Computed values

| Crystal | System | Functional | Remark | Infrared intensity (per cell, field normal to the surface) [km/mol] |
|---|---|---|---|---|
| adsorbate-free Si(001)-(2x1) | band of the symmetric Si-Cl stretch of Cl bonded to Si (mixed with the Si-Si stretch of SiH bonded to two Cl and Si; one mode per cell) at the reacting site after the step SiH2Cl2(g) → SiHCl2* + H* (at the two atoms of one dimer (bare Si and bare Si)), 2.4 nm² supercell | r2SCAN+rVV10 | not checked against measurements; this method's intensities are noisy on Si and Ge, and weak ones by twofold or more; the product may have lower forms | 24 |
| hydroxylated α-cristobalite SiO2(101) (single silanols, 4.9 OH/nm²) | band of the O-C stretch of CH3 bonded to O (mixed with the skeletal bend at Si bonded to C and three O; 2 modes per cell) at the reacting site after the step O-H* + Si(nPr)(OMe)3 → O-Si(nPr)(OMe)2* + MeOH, 1.6 nm² supercell | rev-vdW-DF2 | not checked against measurements; the product may have lower forms | 220 |